{"compound": "Y2O2(O2)", "space_group": "P3121", "method": "DD-r2SCANH with spin-orbit coupling", "DD-r2SCANH minimum direct gap minus fundamental gap [eV]": 0.18}
{"compound": "YBiHf2O8", "space_group": "P1, triclinic", "method": "DD-r2SCANH with spin-orbit coupling", "DD-r2SCANH minimum direct gap minus fundamental gap [eV]": 0.00}
{"compound": "SiO2", "space_group": "P61, hexagonal", "method": "DD-r2SCANH", "DD-r2SCANH minimum direct gap minus fundamental gap [eV]": 0.18}
{"compound": "Ba3TiO5", "space_group": "R3c, rhombohedral", "method": "DD-r2SCANH with spin-orbit coupling", "DD-r2SCANH minimum direct gap minus fundamental gap [eV]": 0.00}